At the r²SCAN level, rhombohedral ScAsO3 in R3m shows an ordinary refractive index of 1.977 and a n (E ∥ c) of 1.850.

At the r²SCAN level, SrCaMgSbP in Cmc21 shows a refractive index for light polarized along the a axis of 2.822, a nb of 2.771 and a n (E ∥ c) of 2.848.

According to r²SCAN, orthorhombic ordered Ga0.25Al0.75N in Pmn21 has a refractive index for light polarized along the a axis of 2.103, a nb of 2.100 and a n (E ∥ c) of 2.142.

At the r²SCAN level, tetragonal ordered Sr0.5Ca0.5ZnF4 in I-4 shows an ordinary refractive index of 1.501 and a n (E ∥ c) of 1.494.